Calculated properties

Pb₅Mg₂S₅Se₂ [Cm], neutral selenium antisite on the sulfur site (Se_S) (site 4 of 5), 42-atom cell, from the pure elements | PET-OMat-S (machine-learned potential) | formation energy: 0.08 eV
Na₂B₂Se₇ [P1̄], neutral selenium vacancy defect (v_Se) (site 2 of 4), 44-atom cell, from the pure elements | vdW-DF2 (remark: doubtful: it includes the strain energy of another functional's geometry) | formation energy: 0.47 eV
Al₃Ga₃PAs₅ [Pmm2], neutral phosphorus antisite on the aluminum site (P_Al) (site 1 of 2), 24-atom cell, from the pure elements | HSE06 (remark: doubtful: it includes the strain energy of another functional's geometry) | formation energy: 3.34 eV
Sc3PtGa2Al3 [P-62m], neutral Al interstitial, 27-atom cell, from the pure elements | rMS-RPBEl (remark: doubtful: it includes the strain energy of another functional's geometry) | formation energy: 4.13 eV
Al₃Ga₄As₇ [R3], neutral aluminum interstitial (Alᵢ), 42-atom cell, from the pure elements | r2SCAN+SOC (remark: doubtful: it includes the strain energy of another functional's geometry) | formation energy: 3.78 eV
HfZr4Nb2N7 [Cm], neutral N vacancy (site 4 of 7), 42-atom cell, from the pure elements | PBEsol | formation energy: 2.51 eV
Al₃Pt₂Y [P3̄m1], neutral nitrogen in an interstitial position (Nᵢ), 54-atom cell, from the pure elements | r2SCAN+D3(BJ) (remark: doubtful: it includes the strain energy of another functional's geometry) | formation energy: -1.44 eV
copper chromate [C2/c], neutral oxygen vacancy defect (v_O) (site 2 of 2), 36-atom cell, from the pure elements | PBEsol | formation energy: 1.21 eV
SnPb₇Se₃Te₅ [P1], neutral lead vacancy defect (v_Pb) (site 6 of 7), 32-atom cell, from the pure elements | r2SCAN | formation energy: 1.77 eV
In₃Rh₂Ti₃ [P6̄2m], neutral rhodium antisite on the titanium site (Rh_Ti), 24-atom cell, from the pure elements | PBEsol | formation energy: 0.98 eV
potassium pentaselenide [C2/m], neutral selenium vacancy defect (v_Se) (4-fold site), 28-atom cell, K-rich | HSE06 (remark: doubtful: it includes the strain energy of another functional's geometry) | formation energy: 0.44 eV
ZnCr2Te4 [Fd-3m], neutral Zn vacancy, 28-atom cell, from the pure elements | r2SCAN+rVV10 | formation energy: 1.27 eV
SrClBr [P4/nmm], neutral bromine interstitial (Brᵢ), 24-atom cell, from the pure elements | HSE06 (remark: doubtful: it includes the strain energy of another functional's geometry) | formation energy: 2.03 eV
Bi₂In₂CuAg [F222], neutral silver vacancy defect (v_Ag), 36-atom cell, from the pure elements | rev-vdW-DF2 (remark: doubtful: it includes the strain energy of another functional's geometry) | formation energy: -0.04 eV
NbAlMg₄O₈ [F4̄3m], neutral niobium vacancy defect (v_Nb), 56-atom cell, from the pure elements | HSE06 (remark: doubtful: it includes the strain energy of another functional's geometry) | formation energy: 18.61 eV
LaRhPdGa2 [P4/nmm], neutral Pd-on-Rh antisite, 30-atom cell, from the pure elements | r2SCAN+D3(BJ) | formation energy: 0.23 eV
VTi₃N₄ [Cmmm], neutral vanadium vacancy defect (Va_V), 32-atom cell, from the pure elements | PBEsol | formation energy: 2.19 eV
ZnRh₃Ca₂ [R3̄m], neutral calcium vacancy defect (v_Ca), 24-atom cell, from the pure elements | PET-OMAD-S (machine-learned potential) | formation energy: 2.83 eV
Cu₃AuBa₂As₄ [P4̄m2], neutral arsenic vacancy defect (v_As) (site 2 of 3), 40-atom cell, from the pure elements | LDA+SOC (remark: doubtful: it includes the strain energy of another functional's geometry) | formation energy: 1.25 eV
Sn₃Ge₃Se₅Te [P1], neutral tin antisite on the germanium site (Sn_Ge) (next to 6 Se), 36-atom cell, from the pure elements | PBEsol | formation energy: -0.39 eV
CrLiBr₄, neutral chromium vacancy defect (v_Cr) in a sheet, 36-atom cell, from the pure elements | MACE-MPA-0 (machine-learned potential) | formation energy: 4.18 eV
Hf4AlC2Se [P-6m2], neutral Al vacancy, 32-atom cell, from the pure elements | SCAN (remark: doubtful: it includes the strain energy of another functional's geometry) | formation energy: 3.02 eV
Al₁₀Cu₂MoW₃ [P4/mmm], neutral carbon in an interstitial position (Cᵢ), 32-atom cell, from the pure elements | HSE06 (remark: doubtful: it includes the strain energy of another functional's geometry) | formation energy: 1.34 eV
Al₅Ga₂InN₈ [Pmm2], neutral aluminum vacancy defect (v_Al) (site 3 of 4), 32-atom cell, from the pure elements | SCAN (remark: doubtful: it includes the strain energy of another functional's geometry) | formation energy: 7.27 eV